DFT results

Crystal, Space group, System, Functional, Remark, Computed band gap [eV]
double perovskite CaBa2TeO6, -, -, HSE06@PBE, -, 5.1
TiCrCN, P4/mmm, -3% uniaxial strain along [100], r²SCAN, not the ground state, 0.0
In2SbBi, P21/m, "+2.4% biaxial strain in the (001) plane, other dimensions held", GGA-PBE, -, 0.0
GeSiO4, Imm2, -, HSE06@PBE, -, 6.2